{"compound": "IrTe2", "space_group": "P-3m1", "method": "r2SCAN+rVV10", "N(E) within ~0.2 eV of E_F [states/eV per atom]": 0.534, "average v_F [10⁵ m/s]": 6.344}